crystal; system; functional; remark; weight of Mn-centered 3d orbitals in the vertical-ionization hole orbital [%]; weight of C-centered 2p orbitals in the vertical-ionization hole orbital [%]; weight of O-centered 2p orbitals in the vertical-ionization hole orbital [%]; root-mean-square radius of the orbital emptied on vertical ionisation [Å]
gaseous MnCp(CO)(NCMe); name: (acetonitrile)(carbonyl)(cyclopentadienyl)manganese; ωB97M-V//ωB97X-D3(BJ); a ground state's spin is unsure; 71; 17; 10; 1.4